Relaxed structures from a DFT study of these cases:
- an O vacancy with added Se near the interface of amorphous SiO2 on amorphous InGaZnO4
- an O vacancy near the interface of amorphous SiO2 on amorphous InGaZnO4

They can include metastable forms and reference structures, such as a clean host or a free molecule. Learned potentials proposed many of the starting structures, and made any amorphous part.

A periodic cell (Ga20In20O149SeSi35Zn20, charge +2), relaxed in r2SCAN:
245
Lattice="11 0 0 0 11 0 0 0 26.3236" pbc="T T T"
O 6.834 4.547 0.03
Si 9.28 10.104 0.115
O 7.584 9.984 0.192
O 4.662 10.289 0.197
O 6.673 1.905 0.449
O 9.726 0.566 0.495
Zn 0.441 5.802 0.546
O 1.521 7.491 0.545
Zn 8.794 2.157 0.633
O 4.59 3.776 0.61
O 2.1 2.523 0.747
Ga 6.238 0.167 0.75
In 5.375 5.816 0.938
O 1.993 10.418 0.853
O 9.545 6.036 1.024
O 6.621 7.481 1.183
O 9.97 9.056 1.179
In 8.616 7.58 1.917
Ga 0.878 8.791 1.875
Zn 2.997 3.894 1.968
In 1.856 1.045 2.209
O 9.043 3.295 2.169
O 1.075 4.785 2.188
O 6.033 10.835 2.529
Zn 4.574 9.438 2.636
O 4.295 5.457 2.708
O 2.67 8.503 2.837
Ga 10.675 3.691 2.85
O 10.931 7.569 3.123
O 5.976 2.911 3.182
O 0.674 10.289 3.208
O 3.479 10.975 3.345
O 0.459 2.11 3.367
O 3.151 2.554 3.43
Zn 7.84 2.607 3.464
Zn 3.66 7.044 3.71
O 8.116 8.573 3.683
Ga 5.563 4.581 3.805
Zn 0.819 5.991 3.809
Zn 7.422 10.35 3.839
O 7.019 5.718 3.945
In 5.025 1.255 4.016
Ga 2.231 9.872 4.142
O 8.518 0.927 4.186
O 5.093 8.304 4.25
O 10.329 4.677 4.458
In 10.594 0.679 4.63
Zn 6.795 7.485 4.849
In 9.915 8.283 4.803
O 2.39 6.239 4.95
Ga 2.505 2.233 5.131
O 6.214 10.946 5.318
O 1.666 0.597 5.438
In 8.388 5.042 5.425
O 4.779 4.657 5.465
O 7.312 3.24 5.555
O 2.617 9.101 5.737
O 10.035 10.04 5.816
O 4.175 1.842 5.931
Zn 5.014 9.397 5.92
O 8.584 7.057 5.97
O 1.823 3.627 6.137
O 10.092 1.992 6.245
Zn 10.878 3.778 6.191
O 0.145 7.252 6.194
In 7.926 1.296 6.29
Ga 3.132 4.986 6.277
Ga 1.911 7.551 6.401
Ga 5.658 3.605 6.768
O 6.183 8.017 6.937
O 9.52 4.862 7.317
In 2.048 10.614 7.279
O 2.857 6.391 7.464
Ga 9.928 6.778 7.529
O 6.184 1.944 7.573
O 6.713 4.955 7.622
O 4.262 10.198 7.57
Ga 4.596 1.028 7.668
Zn 9.949 10.043 7.738
O 3.984 4.009 7.798
Ga 7.42 8.964 7.891
O 7.919 10.777 7.86
Zn 10.511 1.852 8.214
O 1.632 8.783 8.247
Zn 5.805 6.553 8.298
O 0.341 0.141 8.436
O 2.868 1.322 8.423
O 8.621 2.256 8.439
O 9.136 8.323 8.394
Ga 2.568 3.139 8.556
Ga 8.052 4.036 8.566
O 0.741 3.364 8.765
O 0.241 6.358 8.89
Ga 7.101 1.232 9.261
In 2.197 7.092 9.326
O 4.328 7.463 9.476
Ga 10.878 4.737 9.639
O 6.744 8.98 9.626
O 5.23 0.682 9.654
In 4.734 9.605 9.654
O 6.803 3.204 9.879
O 9.059 4.793 9.967
Zn 1.045 9.681 9.951
O 6.61 6.23 10.324
O 3.289 3.164 10.368
Zn 5.183 3.706 10.729
In 8.51 9.271 10.716
O 2.924 10.102 10.719
In 3.212 1.13 10.84
O 10.395 10.15 10.78
O 7.936 0.602 10.888
Ga 5.146 6.974 11.095
Ga 8.127 5.785 11.247
O 1.554 7.958 11.162
O 0.71 5.007 11.296
O 10.001 2.507 11.367
O 4.201 5.374 11.497
Ga 10.61 0.788 11.622
In 7.971 2.684 11.57
Zn 2.487 4.304 11.685
O 9.145 7.253 11.668
O 1.342 1.391 11.866
O 4.825 8.557 12.008
O 5.882 2.485 12.245
In 0.231 6.881 12.374
Zn 10.841 3.77 12.626
O 7.878 4.541 12.582
O 7.589 9.295 12.607
In 2.771 8.909 12.755
O 3.707 1.21 12.95
Zn 7.946 0.192 13.041
O 9.963 0.036 13.274
Si 5.229 1.531 13.427
Se 5.035 5.579 13.353
O 6.02 0.1 13.455
Ga 5.832 9.225 13.499
O 2.269 4.215 13.592
O 2.145 6.91 13.567
Zn 8.594 7.955 13.584
O 10.363 5.433 13.661
O 10.486 8.389 13.692
O 1.396 10.229 13.806
In 1.84 1.502 13.94
O 8.273 2.029 13.902
Si 10.824 9.909 14.116
O 10.945 2.573 14.153
Si 2.847 5.594 14.209
In 6.856 3.721 14.32
O 4.12 9.239 14.469
O 6.807 8.041 14.643
O 5.405 2.371 14.774
Si 9.533 2.404 14.899
Si 9.795 5.356 15.163
O 6.205 5.492 15.226
O 8.975 3.928 15.351
O 8.662 6.525 15.381
O 10.291 10.041 15.642
Si 7.045 6.806 15.664
O 2.264 1.831 15.849
O 3.159 5.692 15.766
Si 4.115 9.632 16.077
O 9.676 1.512 16.213
O 0.007 5.44 16.193
O 5.376 10.62 16.249
O 2.773 10.361 16.592
O 7.869 10.72 16.616
Si 9.459 10.965 16.68
O 4.394 8.331 16.977
Si 2.503 0.899 17.122
O 4.375 3.724 17.091
Si 3.483 5.051 17.229
O 6.712 7.11 17.197
Si 6.466 0.184 17.293
O 6.3 1.797 17.43
Si 0.493 5.376 17.737
O 2.004 4.788 17.849
Si 5.282 7.393 17.948
O 3.784 1.361 18.015
Si 4.93 2.497 17.988
O 1.243 0.965 18.122
O 4.376 6.068 18.122
O 9.988 10.686 18.165
O 0.469 6.903 18.278
O 10.454 4.453 18.549
O 6.312 10.546 18.77
Si 10.958 0.661 19.031
O 10.056 1.972 19.324
O 5.718 8.06 19.353
O 5.28 3.057 19.465
O 2.495 8.028 19.601
Si 1.033 7.332 19.728
Si 10.276 3.479 19.833
Si 5.758 9.59 19.942
O 4.211 9.885 20.333
O 0.404 10.984 20.41
O 3.082 4.073 20.475
O 0.049 8.376 20.47
O 1.187 5.99 20.604
O 0.619 3.46 20.721
Si 4.651 3.827 20.726
O 9.032 4.004 20.739
O 5.304 5.299 20.928
Si 3.235 8.722 20.879
Si 1.702 4.562 21.134
Si 0.549 9.673 21.326
O 6.597 9.771 21.299
O 3.995 7.564 21.725
O 2.087 9.418 21.776
O 4.86 2.966 22.073
Si 4.992 6.356 22.113
Si 8.742 3.917 22.328
O 6.427 6.966 22.492
O 7.446 3.007 22.599
O 1.859 4.712 22.727
O 10.707 9.866 22.665
Si 6.637 10.346 22.831
O 5.962 0.81 22.941
O 8.855 8.026 22.885
O 10.089 3.377 23.036
O 8.486 5.382 23.037
Si 6.011 2.406 23.053
O 8.216 10.581 23.145
Si 7.82 6.858 23.261
O 4.334 5.524 23.368
Si 9.359 9.484 23.421
Si 2.876 5.038 23.925
O 5.961 9.356 23.895
O 5.683 2.877 24.572
Si 10.516 3.409 24.601
O 0.683 2.32 24.845
O 2.918 3.673 24.813
O 2.329 6.324 24.768
O 7.561 6.905 24.875
O 9.672 9.466 25.001
O 2.789 9.082 25.116
O 2.939 0.903 25.188
O 10.861 4.904 25.185
O 9.08 3.157 25.357
Si 2.19 2.354 25.453
In 8.674 5.248 25.683
Si 2.721 7.566 25.734
In 6.168 8.434 25.666
Si 3.083 10.458 25.954
Si 5.891 3.216 26.133
O 4.276 7.286 26.215

A periodic cell (Ga20In20O149SeSi35Zn20, charge +2), relaxed in r2SCAN:
245
Lattice="11 0 0 0 11 0 0 0 26.3236" pbc="T T T"
Si 9.305 10.112 0.113
O 4.705 10.292 0.137
O 7.611 9.992 0.187
O 9.756 0.572 0.496
O 6.708 1.917 0.451
Zn 0.452 5.81 0.55
O 1.539 7.496 0.521
Zn 8.821 2.164 0.633
O 4.624 3.776 0.603
Ga 6.263 0.176 0.724
O 2.138 2.526 0.733
O 2.036 10.425 0.816
In 5.399 5.82 0.921
O 9.55 6.035 1.01
O 6.634 7.492 1.174
O 9.993 9.057 1.172
Zn 3.004 3.909 1.948
In 8.629 7.591 1.895
Ga 0.899 8.785 1.856
In 1.861 1.04 2.179
O 9.053 3.28 2.191
O 1.078 4.785 2.188
O 6.035 10.837 2.496
Zn 4.584 9.437 2.621
O 4.299 5.461 2.687
O 2.69 8.507 2.814
Ga 10.692 3.682 2.855
O 10.958 7.553 3.1
O 5.993 2.911 3.176
O 0.702 10.302 3.153
O 3.482 10.985 3.31
O 0.483 2.106 3.361
O 3.16 2.594 3.43
Zn 7.849 2.562 3.464
Zn 3.661 7.048 3.7
O 8.147 8.584 3.672
Ga 5.549 4.576 3.789
Zn 0.824 5.98 3.83
Zn 7.393 10.334 3.827
O 7.011 5.699 3.923
In 5.017 1.261 3.978
Ga 2.236 9.877 4.119
O 8.542 0.878 4.202
O 5.108 8.298 4.225
O 10.367 4.628 4.489
In 10.628 0.667 4.621
Zn 6.807 7.476 4.827
In 9.945 8.252 4.787
O 2.407 6.231 4.947
Ga 2.527 2.27 5.127
O 6.164 10.949 5.269
O 1.725 0.626 5.395
In 8.402 5.024 5.374
O 4.768 4.665 5.467
O 7.305 3.222 5.557
O 2.602 9.085 5.707
O 10.422 9.947 5.798
O 4.225 1.95 5.906
O 8.575 7.046 5.91
Zn 5.003 9.388 5.902
O 0.155 7.118 6.147
In 7.927 1.282 6.283
O 10.117 1.946 6.263
O 1.885 3.615 6.277
Zn 10.879 3.74 6.262
Ga 3.149 5.038 6.269
Ga 1.883 7.567 6.441
Ga 5.646 3.557 6.714
O 6.161 7.989 6.904
In 1.944 10.585 7.228
O 9.474 4.852 7.287
O 6.137 1.866 7.536
O 2.893 6.401 7.473
Ga 9.94 6.735 7.511
O 4.221 10.191 7.532
Ga 4.495 1.021 7.608
O 6.653 4.941 7.602
O 8.03 10.639 7.615
Zn 9.945 9.963 7.673
Ga 7.442 8.895 7.849
O 4.055 3.99 7.951
O 1.578 8.737 8.197
O 2.757 1.321 8.257
Zn 10.403 1.771 8.275
Zn 5.755 6.572 8.252
O 9.145 8.24 8.344
O 8.524 2.265 8.382
Ga 2.437 3.115 8.42
O 0.285 0.081 8.472
Ga 8.026 4.063 8.522
O 0.611 3.333 8.723
O 0.275 6.297 8.858
Ga 6.901 1.383 9.227
In 2.187 7.098 9.346
O 4.309 7.52 9.453
O 5.059 0.751 9.633
O 6.723 9.03 9.571
In 4.689 9.646 9.618
Ga 10.833 4.72 9.65
O 6.674 3.261 9.844
O 9.008 4.798 9.932
Zn 4.92 4.004 9.983
Zn 0.973 9.711 9.953
O 3.121 3.154 10.273
O 6.544 6.207 10.302
O 7.761 0.621 10.668
In 8.384 9.551 10.738
O 2.86 10.141 10.69
In 3.197 1.166 10.893
O 10.358 10.206 10.884
Ga 5.101 7.002 11.083
O 1.494 7.975 11.149
Ga 8.073 5.767 11.236
O 0.583 4.978 11.337
O 4.05 5.411 11.311
O 9.866 2.428 11.407
In 7.829 2.592 11.534
Zn 2.373 4.276 11.635
O 9.066 7.238 11.699
Ga 10.64 0.804 11.783
O 1.336 1.501 11.939
O 4.804 8.613 11.976
O 5.964 2.43 12.406
In 0.17 6.901 12.377
Zn 10.479 3.838 12.61
O 7.984 4.463 12.562
In 2.733 8.921 12.743
O 7.599 9.439 12.664
O 3.707 1.209 12.989
Se 5.013 5.515 13.174
O 9.97 0.054 13.414
Si 5.215 1.512 13.526
O 2.138 6.845 13.512
Zn 8.566 7.974 13.518
Ga 5.792 9.235 13.488
O 5.999 0.084 13.645
Zn 7.968 0.146 13.591
O 2.323 4.136 13.574
O 10.329 5.483 13.709
O 10.453 8.391 13.735
O 1.409 10.189 13.779
In 1.9 1.867 13.963
O 8.271 2.013 14.106
O 10.898 2.682 14.158
Si 2.87 5.554 14.157
Si 10.872 9.892 14.178
In 6.834 3.656 14.275
O 4.104 9.203 14.474
O 6.778 8.015 14.554
O 5.316 2.393 14.859
Si 9.564 2.464 15.021
O 6.175 5.482 15.037
Si 9.767 5.405 15.21
O 8.977 3.971 15.447
O 8.612 6.542 15.418
Si 6.988 6.78 15.579
O 3.21 5.639 15.709
O 10.386 10.034 15.726
O 2.188 1.922 15.922
Si 4.095 9.635 16.07
O 10.999 5.523 16.213
O 9.805 1.537 16.298
O 5.406 10.555 16.281
O 2.774 10.426 16.535
O 7.923 10.779 16.517
Si 9.525 10.983 16.715
O 4.295 8.342 17.003
Si 2.488 0.929 17.134
O 4.405 3.725 17.109
O 6.596 7.066 17.096
Si 3.481 5.031 17.202
Si 6.516 0.167 17.268
O 6.314 1.771 17.426
Si 0.506 5.415 17.741
O 1.996 4.772 17.802
Si 5.221 7.391 17.92
O 3.788 1.366 18.014
Si 4.952 2.483 17.987
O 4.319 6.069 18.12
O 1.252 0.914 18.168
O 9.95 10.702 18.232
O 0.537 6.936 18.292
O 10.458 4.506 18.562
O 6.447 10.511 18.743
Si 10.951 0.676 19.074
O 10.074 2.011 19.329
O 5.744 8.047 19.303
O 5.323 3.038 19.463
O 2.567 8.073 19.596
Si 1.116 7.36 19.734
Si 10.288 3.519 19.836
Si 5.842 9.571 19.906
O 4.307 9.912 20.307
O 0.373 0.02 20.471
O 3.106 4.023 20.451
O 0.133 8.395 20.491
O 1.291 6.013 20.596
O 0.631 3.498 20.719
Si 4.679 3.816 20.712
O 9.048 4.039 20.752
O 5.298 5.305 20.903
Si 3.312 8.771 20.867
Si 1.75 4.565 21.119
Si 0.613 9.696 21.349
O 6.682 9.733 21.266
O 4.054 7.604 21.721
O 2.172 9.496 21.751
O 4.897 2.973 22.07
Si 5.026 6.368 22.093
Si 8.773 3.929 22.341
O 6.479 6.947 22.453
O 7.478 3.02 22.612
O 1.91 4.705 22.712
O 10.801 9.826 22.715
Si 6.713 10.338 22.789
O 6.025 0.799 22.881
O 8.9 8.024 22.881
Si 6.047 2.394 23.039
O 10.123 3.381 23.037
O 8.525 5.386 23.077
O 8.293 10.586 23.098
Si 7.851 6.87 23.258
O 4.373 5.544 23.357
Si 9.415 9.478 23.419
Si 2.917 5.048 23.912
O 6.043 9.353 23.861
O 5.703 2.83 24.566
Si 10.553 3.416 24.601
O 2.356 6.334 24.743
O 0.723 2.329 24.835
O 2.96 3.687 24.807
O 7.575 6.928 24.869
O 9.691 9.468 25.004
O 2.819 9.085 25.084
O 2.978 0.915 25.158
O 10.895 4.913 25.181
Si 2.231 2.364 25.436
O 9.12 3.162 25.362
In 8.698 5.258 25.652
Si 2.743 7.574 25.712
In 6.183 8.451 25.652
Si 3.118 10.466 25.916
Si 5.918 3.216 26.116
O 4.297 7.293 26.202
O 6.852 4.556 26.307

A periodic cell (Ga20In20O149SeSi35Zn20, charge +3, net moment 1 μB), relaxed in r2SCAN:
245
Lattice="11 0 0 0 11 0 0 0 26.3236" pbc="T T T"
Si 9.296 10.103 0.114
O 7.604 9.987 0.178
O 4.656 10.264 0.242
O 6.71 1.912 0.449
O 1.546 7.47 0.528
O 9.736 0.557 0.557
O 4.631 3.772 0.613
Zn 0.461 5.787 0.556
Ga 6.261 0.172 0.71
Zn 8.807 2.159 0.673
O 2.129 2.52 0.73
O 1.966 10.4 0.799
In 5.42 5.811 0.909
O 9.554 5.983 1.031
O 6.674 7.468 1.178
O 9.993 9.036 1.155
Ga 0.893 8.784 1.842
Zn 3.003 3.911 1.933
In 8.666 7.562 1.93
In 1.8 1.034 2.154
O 1.075 4.777 2.21
O 9.049 3.234 2.252
Zn 4.528 9.485 2.489
O 6.046 10.875 2.49
O 4.308 5.487 2.676
O 2.655 8.521 2.808
Ga 10.691 3.691 2.894
O 10.931 7.542 3.096
O 3.448 0.001 3.233
O 6.016 2.95 3.182
O 0.676 10.305 3.155
O 0.479 2.108 3.401
O 3.159 2.608 3.409
Zn 7.851 2.57 3.563
Zn 3.647 7.073 3.666
O 8.191 8.627 3.683
Ga 5.563 4.619 3.774
Zn 7.35 10.334 3.847
In 4.973 1.297 3.89
O 7.033 5.741 3.923
Zn 0.823 5.99 3.855
O 5.108 8.351 4.128
Ga 2.229 9.904 4.119
O 8.512 0.854 4.296
O 10.352 4.641 4.515
In 10.641 0.646 4.651
Zn 6.819 7.526 4.772
In 9.994 8.266 4.816
O 2.421 6.251 4.939
Ga 2.515 2.287 5.102
O 6.038 10.913 5.193
O 1.781 0.611 5.369
In 8.402 5.089 5.407
O 4.79 4.71 5.451
O 7.35 3.246 5.561
O 2.702 9.079 5.683
Zn 4.905 9.382 5.83
O 10.671 9.903 5.828
O 4.252 2.014 5.851
O 8.605 7.109 5.932
O 1.862 3.638 6.223
Ga 3.137 5.02 6.217
O 0.232 7.101 6.171
O 10.169 1.923 6.306
Zn 10.87 3.746 6.297
In 8.012 1.349 6.383
Ga 1.962 7.587 6.508
Ga 5.645 3.555 6.672
O 6.134 8.009 6.74
In 1.92 10.558 7.216
O 9.467 4.883 7.309
O 8.114 10.491 7.344
O 3.164 6.44 7.423
Ga 4.473 1.056 7.521
O 6.144 1.856 7.508
O 4.273 10.227 7.472
O 6.582 4.981 7.585
Ga 10.041 6.727 7.556
Zn 9.974 9.916 7.654
Ga 7.473 8.793 7.759
O 4.03 3.964 7.916
Zn 5.327 6.582 7.853
O 2.741 1.319 8.171
O 1.694 8.668 8.201
Zn 10.406 1.746 8.348
O 8.512 2.307 8.384
O 9.187 8.198 8.363
O 0.29 0.035 8.492
Ga 2.446 3.092 8.479
Ga 7.981 4.132 8.536
O 0.612 3.308 8.735
O 0.428 6.218 8.827
Ga 6.783 1.486 9.263
O 4.424 7.66 9.335
In 2.344 6.999 9.438
O 6.78 9.083 9.468
O 5.011 0.8 9.619
In 4.737 9.709 9.588
Ga 10.847 4.706 9.676
O 6.636 3.317 9.843
Zn 4.9 4.204 9.886
O 9.013 4.805 9.947
Zn 0.999 9.657 9.972
O 3.159 3.143 10.291
O 6.485 6.056 10.451
O 7.735 0.663 10.595
In 8.391 9.61 10.663
O 2.882 10.158 10.68
O 3.698 5.683 10.842
In 3.213 1.175 10.948
O 10.367 10.214 10.883
Ga 5.07 7.018 10.995
O 1.487 7.988 11.149
Ga 8.072 5.755 11.284
O 9.892 2.402 11.421
O 0.569 4.961 11.366
In 7.861 2.607 11.507
Zn 2.417 4.346 11.613
O 9.087 7.215 11.701
Ga 10.674 0.783 11.823
O 4.808 8.616 11.938
O 1.358 1.493 11.985
O 6.029 2.421 12.438
In 0.177 6.892 12.393
Zn 10.499 3.823 12.634
O 8.026 4.435 12.605
O 7.585 9.471 12.586
In 2.74 8.915 12.73
O 3.743 1.228 13.025
Se 5.045 5.616 13.31
O 9.988 0.026 13.437
Zn 8.571 8.028 13.445
Ga 5.787 9.258 13.44
O 2.135 6.843 13.526
Zn 7.993 0.124 13.606
Si 5.252 1.524 13.552
O 2.355 4.146 13.552
O 6.024 0.092 13.689
O 10.335 5.474 13.737
O 10.443 8.37 13.761
O 1.419 10.15 13.79
In 1.936 1.915 13.987
O 8.314 1.97 14.131
O 10.921 2.684 14.189
Si 2.856 5.559 14.187
Si 10.889 9.865 14.206
In 6.913 3.611 14.276
O 6.813 8.063 14.521
O 4.124 9.21 14.454
O 5.348 2.434 14.873
O 6.124 5.537 14.882
Si 9.593 2.437 15.05
Si 9.754 5.388 15.226
O 8.56 6.484 15.432
O 8.964 3.944 15.457
Si 6.974 6.829 15.538
O 3.17 5.614 15.744
O 10.401 10.015 15.752
O 2.225 1.968 15.942
Si 4.099 9.643 16.054
O 10.965 5.516 16.245
O 9.837 1.519 16.33
O 5.425 10.529 16.304
O 2.787 10.456 16.501
O 7.94 10.772 16.545
Si 9.545 10.964 16.745
O 6.503 6.997 17.039
O 4.25 8.332 16.976
Si 2.503 0.945 17.136
O 4.409 3.732 17.137
Si 3.443 5.008 17.239
Si 6.529 0.162 17.288
O 6.32 1.768 17.427
O 1.96 4.733 17.828
Si 0.479 5.401 17.772
Si 5.161 7.384 17.906
O 3.801 1.361 18.029
Si 4.962 2.479 18.004
O 4.257 6.074 18.148
O 1.258 0.917 18.155
O 0.532 6.924 18.314
O 9.972 10.682 18.259
O 10.427 4.501 18.591
O 6.457 10.524 18.77
Si 10.975 0.668 19.085
O 10.085 1.994 19.347
O 5.74 8.051 19.259
O 5.335 3.03 19.48
O 2.566 8.062 19.614
Si 1.111 7.356 19.754
Si 10.283 3.501 19.858
Si 5.837 9.561 19.905
O 4.302 9.899 20.307
O 3.111 4.037 20.447
O 0.429 0.022 20.475
O 0.134 8.399 20.506
O 1.282 6.012 20.624
O 0.63 3.495 20.736
Si 4.681 3.814 20.719
O 9.038 4.008 20.775
O 5.316 5.296 20.917
Si 3.315 8.758 20.882
Si 1.752 4.561 21.127
O 6.663 9.685 21.28
Si 0.629 9.697 21.36
O 4.075 7.594 21.728
O 2.18 9.472 21.781
O 4.877 2.969 22.079
Si 5.042 6.359 22.104
Si 8.764 3.904 22.36
O 6.495 6.938 22.475
O 7.459 3.017 22.646
O 1.924 4.686 22.722
O 10.798 9.851 22.713
Si 6.694 10.32 22.79
O 6.009 0.784 22.855
O 8.922 8.017 22.887
Si 6.026 2.375 23.039
O 10.105 3.342 23.062
O 8.543 5.369 23.099
O 8.273 10.571 23.097
Si 7.876 6.86 23.26
O 4.389 5.534 23.37
Si 9.416 9.485 23.411
Si 2.934 5.025 23.915
O 6.017 9.367 23.893
O 5.673 2.786 24.573
Si 10.563 3.382 24.613
O 0.736 2.298 24.833
O 2.975 3.662 24.81
O 2.372 6.3 24.765
O 7.61 6.926 24.875
O 9.696 9.499 24.998
O 2.823 9.061 25.094
O 2.991 0.89 25.18
O 10.902 4.888 25.184
Si 2.242 2.344 25.434
O 9.148 3.136 25.412
In 8.71 5.244 25.644
Si 2.754 7.548 25.721
In 6.217 8.42 25.651
Si 3.09 10.438 25.934
Si 5.912 3.203 26.107
O 4.312 7.289 26.216
O 6.853 4.542 26.272

A periodic cell (Ga20In20O149SeSi35Zn20, charge +4), relaxed in r2SCAN:
245
Lattice="11 0 0 0 11 0 0 0 26.3236" pbc="T T T"
Si 9.284 10.111 0.094
O 7.597 9.992 0.175
O 4.68 10.28 0.187
O 9.729 0.572 0.515
O 6.715 1.916 0.452
Zn 0.457 5.812 0.511
O 1.534 7.496 0.518
Zn 8.818 2.176 0.633
O 4.632 3.777 0.607
Ga 6.254 0.178 0.718
O 2.144 2.525 0.734
O 2.008 10.412 0.83
In 5.395 5.82 0.892
O 9.549 6.028 0.982
O 6.615 7.5 1.167
O 9.985 9.071 1.162
Ga 0.908 8.802 1.833
Zn 3.02 3.906 1.937
In 8.615 7.585 1.861
In 1.889 1.044 2.184
O 9.075 3.292 2.182
O 1.094 4.795 2.159
O 6.051 10.845 2.501
Zn 4.601 9.442 2.584
O 4.309 5.471 2.68
Ga 10.725 3.692 2.841
O 2.723 8.509 2.8
O 10.972 7.581 3.094
O 5.995 2.917 3.17
O 0.712 10.289 3.191
O 0.489 2.104 3.336
O 3.5 10.99 3.328
O 3.167 2.599 3.444
Zn 7.855 2.607 3.461
O 8.149 8.581 3.635
Zn 3.693 7.058 3.684
Ga 5.565 4.591 3.764
Zn 0.85 6.009 3.772
Zn 7.452 10.35 3.784
O 7.035 5.7 3.913
In 5.052 1.253 3.98
O 8.557 0.922 4.149
Ga 2.27 9.851 4.109
O 5.128 8.314 4.242
O 10.405 4.653 4.469
In 10.643 0.668 4.602
Zn 6.836 7.485 4.794
In 9.94 8.283 4.769
O 2.414 6.247 4.931
Ga 2.558 2.244 5.139
O 6.256 10.951 5.274
O 1.709 0.628 5.434
In 8.432 5.035 5.37
O 7.364 3.216 5.511
O 4.8 4.659 5.458
O 2.602 9.094 5.718
O 10.066 10.04 5.793
O 4.248 1.911 5.916
O 8.586 7.049 5.901
Zn 5.07 9.405 5.902
O 10.15 1.978 6.225
Zn 10.916 3.771 6.219
Ga 3.171 5.046 6.213
O 0.154 7.227 6.17
In 7.972 1.252 6.25
O 1.934 3.604 6.305
Ga 1.907 7.561 6.434
Ga 5.725 3.549 6.669
O 6.189 8.025 6.959
O 9.53 4.865 7.283
In 2.039 10.603 7.253
O 6.224 1.898 7.515
O 2.866 6.351 7.47
Ga 9.934 6.766 7.503
O 4.263 10.225 7.512
Ga 4.584 1.056 7.648
O 6.733 4.913 7.574
Zn 9.946 9.987 7.715
O 7.913 10.74 7.845
O 4.145 3.957 7.948
Ga 7.424 8.927 7.96
Zn 10.513 1.802 8.209
Zn 5.811 6.525 8.196
O 1.636 8.763 8.219
O 9.141 8.283 8.349
O 0.332 0.091 8.434
O 2.831 1.349 8.355
O 8.645 2.249 8.363
Ga 2.485 3.16 8.387
Ga 8.102 4.031 8.522
O 0.677 3.353 8.752
O 0.257 6.344 8.875
Ga 7.124 1.211 9.155
In 2.181 7.099 9.339
O 4.3 7.515 9.413
O 5.171 0.748 9.598
In 4.692 9.669 9.594
Ga 10.873 4.742 9.654
O 6.706 8.957 9.699
O 6.817 3.188 9.807
Zn 5.047 3.737 9.799
O 9.051 4.806 9.948
Zn 1.005 9.708 9.948
O 6.545 6.133 10.243
O 3.227 3.248 10.297
O 2.899 10.149 10.69
O 7.86 0.584 10.755
In 3.173 1.199 10.821
O 10.372 10.18 10.834
In 8.406 9.473 10.854
Ga 5.203 7.091 10.967
Ga 8.07 5.751 11.226
O 1.527 7.978 11.169
O 0.69 5.001 11.317
O 9.865 2.484 11.439
In 7.821 2.593 11.574
O 4.122 5.605 11.626
Ga 10.578 0.809 11.695
Zn 2.494 4.315 11.691
O 9.032 7.248 11.704
O 1.303 1.471 11.87
O 4.828 8.563 12.022
O 5.901 2.456 12.34
In 0.168 6.898 12.355
Zn 10.748 3.768 12.613
O 7.771 4.517 12.572
In 2.742 8.93 12.748
O 7.61 9.39 12.791
O 3.679 1.168 12.922
Se 4.937 5.76 13.29
O 9.955 0.05 13.355
Si 5.177 1.521 13.452
Ga 5.789 9.238 13.541
O 5.986 0.109 13.612
Zn 7.958 0.147 13.616
O 2.309 4.184 13.598
O 2.094 6.896 13.593
Zn 8.56 7.89 13.601
O 10.326 5.436 13.653
O 10.462 8.39 13.701
O 1.387 10.236 13.794
In 1.834 1.531 13.95
O 8.277 2.022 14.082
O 10.948 2.616 14.174
Si 10.831 9.896 14.153
In 6.857 3.633 14.349
Si 2.748 5.581 14.264
O 4.076 9.217 14.473
O 6.664 7.902 14.581
O 5.248 2.433 14.781
Si 9.587 2.448 15.004
O 6.177 5.378 15.182
Si 9.789 5.389 15.171
O 8.614 6.532 15.341
O 9.003 3.959 15.422
Si 6.983 6.713 15.633
O 10.324 10.03 15.689
O 3.15 5.674 15.789
O 2.248 1.811 15.867
Si 4.088 9.598 16.092
O 0.01 5.53 16.183
O 9.783 1.525 16.285
O 5.38 10.553 16.26
O 7.887 10.787 16.496
O 2.757 10.342 16.6
Si 9.49 10.976 16.71
O 4.363 8.282 16.965
Si 2.482 0.874 17.143
O 4.336 3.703 17.122
O 6.653 7.013 17.16
Si 6.482 0.173 17.258
Si 3.448 5.027 17.267
O 6.266 1.781 17.381
Si 0.47 5.422 17.742
O 1.957 4.776 17.849
Si 5.252 7.357 17.948
O 3.769 1.33 18.029
Si 4.91 2.471 17.998
O 1.211 0.924 18.126
O 4.333 6.048 18.158
O 9.925 10.695 18.219
O 0.494 6.943 18.286
O 10.405 4.508 18.53
O 6.418 10.525 18.733
Si 10.925 0.68 19.058
O 10.046 2.014 19.31
O 5.754 8.053 19.312
O 5.299 3.024 19.467
O 2.54 8.072 19.579
Si 1.083 7.368 19.728
Si 10.259 3.525 19.815
Si 5.824 9.583 19.904
O 4.283 9.909 20.286
O 0.372 0.032 20.448
O 3.092 4.047 20.442
O 0.105 8.41 20.479
O 1.259 6.025 20.598
O 0.61 3.511 20.687
Si 4.661 3.821 20.712
O 9.027 4.046 20.744
O 5.299 5.302 20.9
Si 3.288 8.768 20.851
Si 1.726 4.574 21.106
Si 0.597 9.709 21.333
O 6.661 9.75 21.264
O 4.041 7.603 21.701
O 2.152 9.493 21.74
O 4.868 2.983 22.075
Si 5.013 6.372 22.08
Si 8.754 3.93 22.33
O 6.464 6.954 22.451
O 7.457 3.031 22.613
O 1.887 4.692 22.706
O 10.778 9.855 22.694
Si 6.685 10.352 22.785
O 6 0.81 22.877
O 8.892 8.03 22.874
Si 6.025 2.403 23.033
O 10.101 3.367 23.027
O 8.518 5.385 23.091
O 8.264 10.59 23.109
Si 7.84 6.877 23.245
O 4.354 5.554 23.347
Si 9.401 9.489 23.4
Si 2.903 5.042 23.896
O 6.005 9.371 23.86
O 5.693 2.83 24.568
Si 10.559 3.398 24.576
O 2.332 6.318 24.746
O 0.728 2.322 24.833
O 2.958 3.687 24.805
O 7.567 6.94 24.861
O 9.688 9.488 24.989
O 2.807 9.083 25.089
O 2.977 0.905 25.177
O 10.88 4.907 25.153
Si 2.238 2.361 25.434
O 9.14 3.154 25.375
In 8.69 5.263 25.604
In 6.164 8.446 25.632
Si 2.734 7.565 25.699
Si 3.101 10.455 25.928
Si 5.922 3.214 26.111
O 4.289 7.286 26.182
O 6.864 4.55 26.305
